Calculated properties

reaction Al(N(CH3)2)(dmap)* → Al(N(CH3)2)* + dmap* on Al/Ni-terminated NiAl(110), dmap: 1-dimethylamino-2-propoxide by rev-vdW-DF2 (remark: this method missed its lab check; a much lower path may exist; DFT didn't follow the whole path) → Ea from the adsorbed reactant 1.77 eV
SiHCl₃* dissociation to SiCl₃* + H* at the (0001) surface of cobalt by rev-vdW-DF2 (remark: this method missed its lab check; the path may rise further; it probably has a faster way to split; only an estimate, as no saddle converged; further bonds break past the saddle) → Ea from the adsorbed reactant 0.36 eV, transition-state energy relative to the gas-phase reactant -0.05 eV
surface reaction CHCCC_ads → CCC_ads + CH_ads at the Al-terminated (001) surface of θ-CuAl₂ by RPBE//rev-vdW-DF2 (remark: the surface itself rearranges) → Ea from the adsorbed reactant 1.68 eV
the reaction RuH(PF3)* → Ru(PF3)* + H* on Al-terminated RuAl(100) by RPBE//rev-vdW-DF2 → Ea from the adsorbed reactant 0.77 eV
elementary step SiF₂I* + * → SiFI* + F* on NbSi₂(101̄2) with Si termination by RPBE//rev-vdW-DF2 → Ea from the adsorbed reactant 0.62 eV
the reaction BHBr2* → BBr2* + H* on Mo(111) by RPBE//rev-vdW-DF2 (remark: only an estimate, as no saddle converged; a reactant or product has no intact minimum; further bonds break past the saddle) → Ea from the adsorbed reactant 0.71 eV, transition-state energy relative to the gas-phase reactant -1.26 eV
elementary step SiHI₃* + * → SiHI₂* + I* on Mo₃Si(110) with Si termination by rev-vdW-DF2 (remark: this method missed its lab check; it probably has a faster way to split) → Ea from the adsorbed reactant 0.36 eV, transition-state energy relative to the gas-phase reactant -1.94 eV
the reaction Ir(EtCp)(cod)* → Ir(cyclo[C(CHCH3)CHCHCHCH])(cod)* + H* on Ir(111), cod: 1,5-cyclooctadiene by optB88-vdW//rev-vdW-DF2 (remark: the same calculation in rev-vdW-DF2 missed its lab check) → Ea from the adsorbed reactant 0.67 eV, transition-state energy relative to the gas-phase reactant -0.79 eV
breakdown of CHNH already adsorbed on ruthenium (101̄1) into CH* and NH* by r²SCAN+rVV10//rev-vdW-DF2 (remark: the same calculation in rev-vdW-DF2 missed its lab check) → Ea from the adsorbed reactant 0.98 eV
reaction WH2(Cp)* → WH(Cp)* + H* on W(110) by RPBE//rev-vdW-DF2 → Ea from the adsorbed reactant 0.29 eV
elementary step OSiO* + * → SiO* + O* on Al₃Ta(110) with Al termination by rev-vdW-DF2 (remark: this method missed its lab check; the surface itself rearranges; only an estimate, as no saddle converged; the top lies below the separated reactants or products) → Ea from the adsorbed reactant 0.48 eV
NH* → H* + N* on Ni-terminated δ-Ni₂Si(100) (b < a < c setting) by RPBE//rev-vdW-DF2 → Ea from the adsorbed reactant 1.63 eV
*CH₃C(O)CHC(CH₂)O → *CH₃C(O)CHCCH₂ + *O on the Al/Ir-terminated IrAl(110) facet by optB88-vdW//rev-vdW-DF2 (remark: the same calculation in rev-vdW-DF2 missed its lab check) → Ea from the adsorbed reactant 0.97 eV
decomposition of adsorbed C₂H₂ to adsorbed CHC and adsorbed H on the silicon-terminated (101̄1) face of hexagonal MoSi₂ by optB88-vdW//rev-vdW-DF2 (remark: the same calculation in rev-vdW-DF2 missed its lab check) → Ea from the adsorbed reactant 1.50 eV, transition-state energy relative to the gas-phase reactant -1.17 eV
the reaction cyclo[CCHCH(O)CHCHCH]* → cyclo[CCCH(O)CHCHCH]* + H* on Rh(211) by rev-vdW-DF2 (remark: this method missed its lab check) → Ea from the adsorbed reactant 0.27 eV
O₃* dissociation to O₂* + O* at the (111) surface of copper by optB88-vdW//rev-vdW-DF2 (remark: the same calculation in rev-vdW-DF2 missed its lab check; it probably has a faster way to split) → Ea from the adsorbed reactant 0.03 eV, transition-state energy relative to the gas-phase reactant -2.52 eV